DD-r2SCAN run on monoclinic HfO2 [P21/c], P on O's site, on the O site with 3 Hf neighbours at a mean 2.08 Å, net spin 0 μB at charge +1 and 1 μB at charge 0 (remark: it has rearranged away from the named sites; a lower electronic state was found; one charge is never the lowest (negative U); such values missed their lab check) finished: vertical optical emission energy, conduction band to defect, charge +1 before capture = 0.59 eV, Franck-Condon photoionization energy for electron release from charge 0 = 4.78 eV